## IrCuS4 (P2/m)
GGA-PBEsol results
remark: without LO-TO splitting
highest optical phonon frequency at Γ: 416 cm⁻¹

## VCuAl (P4/nmm, #129)
PET-OMAD-S (machine-learned potential) results
remark: without LO-TO splitting
highest optical phonon frequency at Γ: 322 cm⁻¹

## LiTaPtZn (F-43m, #216)
GGA-PBEsol results
remark: without LO-TO splitting
highest optical phonon frequency at Γ: 423 cm⁻¹

## ordered Nb$_{0.5}$Ta$_{0.5}$VC$_2$ (C2/m, #12)
PET-OMat-S (machine-learned potential) results
remark: without LO-TO splitting
highest optical phonon frequency at Γ: 673 cm⁻¹

## Rb$_3$Ag$_3$As$_2$ (R-3m, #166)
GGA-PBEsol results
remark: without LO-TO splitting
highest optical phonon frequency at Γ: 238 cm⁻¹

## C$_{10}$H$_8$N$_2$S (P-1, #2), at p = 4.5 GPa
r2SCAN+D3(BJ) results
remark: without LO-TO splitting
highest optical phonon frequency at Γ: 3277 cm⁻¹

## ordered MoS$_{0.5}$Se$_{1.5}$ (P3m1, #156), biaxially strained by +3% in the (0001) plane, cell otherwise fixed
GFN1-xTB (tight binding) results
remark: doubtful: it relaxed to a cell whose proportions differ from the given one's by over 8%; without LO-TO splitting
highest optical phonon frequency at Γ: 346 cm⁻¹

## ordered Rb$_{0.5}$K$_{2.5}$As (P3m1, #156)
GGA-PBEsol results
remark: without LO-TO splitting
highest optical phonon frequency at Γ: 137 cm⁻¹

## CaNb2In4 (I4/mmm)
GGA-PBEsol results
remark: without LO-TO splitting
highest optical phonon frequency at Γ: 212 cm⁻¹

## ordered AlP$_{0.2}$As$_{0.8}$ (Imm2, #44)
GFN1-xTB (tight binding) results
remark: without LO-TO splitting
highest optical phonon frequency at Γ: 414 cm⁻¹

## V$_3$C (Cmcm, #63)
PET-OMAD-S (machine-learned potential) results
remark: without LO-TO splitting
highest optical phonon frequency at Γ: 591 cm⁻¹

## ordered Al$_{0.5}$Ga$_{0.5}$ (R-3m, #166), ε$_{biax}$ = -1% in the (0001) plane
LDA results
remark: doubtful: the k-mesh, or the interpolation on it, may be too coarse; without LO-TO splitting
highest optical phonon frequency at Γ: 259 cm⁻¹

## Re$_3$PtS$_4$Te$_4$ (R3m, #160)
MACE-MPA-0 (machine-learned potential) results
remark: without LO-TO splitting
highest optical phonon frequency at Γ: 397 cm⁻¹

## MgInGaTe4 (I-4)
MACE-MPA-0 (machine-learned potential) results
remark: without LO-TO splitting
highest optical phonon frequency at Γ: 235 cm⁻¹

## Ag$_2$CoAl$_3$ (P4/mmm, #123)
GGA-PBEsol results
remark: without LO-TO splitting
highest optical phonon frequency at Γ: 359 cm⁻¹

## FeCo$_2$B$_4$ (Immm, #71)
GGA-PBEsol results
remark: without LO-TO splitting
highest optical phonon frequency at Γ: 902 cm⁻¹

## Ba$_3$Pb$_2$Nb$_4$O$_{15}$ (P3m1, #156)
SevenNet-0+D3(BJ) (machine-learned potential) results
remark: without LO-TO splitting
highest optical phonon frequency at Γ: 826 cm⁻¹

## Mn$_2$Fe$_2$Al$_7$ (C2/m, #12)
PET-OMat-S (machine-learned potential) results
remark: without LO-TO splitting
highest optical phonon frequency at Γ: 449 cm⁻¹

## Ba$_2$RuCdN (P4/mmm, #123)
SevenNet-0 (machine-learned potential) results
remark: without LO-TO splitting
highest optical phonon frequency at Γ: 470 cm⁻¹

## Bi$_4$Sb$_2$Te$_9$ (Cm, #8)
PET-OMat-S+D3(BJ) (machine-learned potential) results
remark: without LO-TO splitting
highest optical phonon frequency at Γ: 157 cm⁻¹

## Pd$_2$CuGa (P4/mmm, #123), ε$_{biax}$ = -1.6% in the (001) plane
r²SCAN results
remark: without LO-TO splitting
highest optical phonon frequency at Γ: 232 cm⁻¹

## FeCo$_3$Ni$_4$ (Immm, #71)
PET-OMat-S (machine-learned potential) results
remark: without LO-TO splitting
highest optical phonon frequency at Γ: 271 cm⁻¹

## cubic tantalum mononitride
GGA-PBEsol results
remark: without LO-TO splitting
highest optical phonon frequency at Γ: 410 cm⁻¹

## ScTiPbN (P-3m1, #164)
GGA-PBEsol results
remark: without LO-TO splitting
highest optical phonon frequency at Γ: 569 cm⁻¹